First-principles data

Hf2NbO6 [P-3m1, trigonal], +1.5% (0001) biaxial strain by MACE-MPA-0 (machine-learned potential) -> energy relative to the unstrained cell 3.884 meV/atom, mean in-plane stress, positive in tension 3.781 GPa
Sn2SSe [R-3m, rhombohedral], -0.5% (11-20) biaxial strain by GGA-PBEsol -> energy relative to the unstrained cell 0.453 meV/atom, mean in-plane stress, positive in tension -0.501 GPa
Zr2Fe2AsI [R3m, rhombohedral], +3.6% shear deformation between [1-100] and [0001] by SevenNet-l3i5 (machine-learned potential) -> energy relative to the unstrained cell 2.678 meV/atom, shear stress 1.278 GPa
NbSSe [P-6m2, hexagonal], ε_biax = +1.5% in the (0001) plane, all other strains zero by PBE+D3(BJ) -> energy relative to the unstrained cell 5.319 meV/atom, mean in-plane stress, positive in tension 3.147 GPa
2H-SnS2, +1% (0001) biaxial strain by r2SCAN+rVV10 -> energy relative to the unstrained cell 2.293 meV/atom, mean in-plane stress, positive in tension 1.580 GPa
In2PAs [R3m, rhombohedral], ε_biax = +3% in the (0001) plane, all other strains zero by GFN1-xTB (tight binding) -> energy relative to the unstrained cell 19.45 meV/atom, mean in-plane stress, positive in tension 3.560 GPa
LiCuTi4S8 [F-43m, cubic], under uniaxial strain of -2% in the [111] direction by r²SCAN -> energy relative to the unstrained cell 2.275 meV/atom, uniaxial stress, positive in tension -2.015 GPa
PtIrGe2 [Pmc21, orthorhombic], -1.6% (001) biaxial strain by PET-OMat-S (machine-learned potential) -> energy relative to the unstrained cell 5.867 meV/atom, mean in-plane stress, positive in tension -3.628 GPa
PbSnTe2 [P4/mmm, tetragonal], under uniaxial strain of +2.4% in the [001] direction by vdW-DF-cx -> energy relative to the unstrained cell 6.745 meV/atom, uniaxial stress, positive in tension 2.608 GPa
Zr2P2ClBr, nanosheet, biaxially strained in plane by -2% by AM05 -> energy relative to the unstrained cell 0.107 meV/atom, mean in-plane stress, positive in tension -0.094 N/m
alpha-GeTe [R3m], -2.4% biaxial strain in the (0001) plane, other dimensions held by MACE-MPA-0 (machine-learned potential) -> energy relative to the unstrained cell 9.865 meV/atom, mean in-plane stress, positive in tension -2.390 GPa
HfMo3N4 [P-3m1, trigonal], -4.5% (0001) biaxial strain by PET-OMAD-S (machine-learned potential) -> energy relative to the unstrained cell 80.73 meV/atom, mean in-plane stress, positive in tension -30.77 GPa